Computed values

Formula  Case  Theory  ¹⁷O nuclear quadrupole coupling e²Qq/h [MHz]  Voronoi spin population of the atom [electrons]
monoclinic gallium(III) oxide  (Li_{Ga} + Fe_{Ga}) complex, charge +1, spin 3, on the Ga site with 4 O at a mean 1.84 Å and the Ga site with 6 O at a mean 2.00 Å, about C1 symmetry, nucleus: O with 2 Ga at 1.90 to 2.02 Å and 1 Li at 1.95 Å, 4.61 Å from the atom with the most spin  r²SCAN on HSE06 geometries  -10.9  0.756